Calculated properties

DFT (LDA) gives cubic InAgKCsCl6 (space group F-43m, cubic) (remark: doubtful) a hole mass (harmonic mean over directions) of 0.547 m_e. r²SCAN+D3(BJ) gives a sheet of monoclinic Bi2Sb4Se6Te3 (space group C2/m, monoclinic) (2L) a hole mass (harmonic mean over directions) of 2.093 m_e. PBE+D4 predicts that tetragonal BaLi4N2 (space group I4_1/amd, tetragonal) has a hole mass (harmonic mean over directions) of 2.050 m_e. DFT-PBE predicts that monoclinic Pb4S2SeTe (space group C2/m, monoclinic) (remark: doubtful) has a hole mass (harmonic mean over directions) of 0.133 m_e.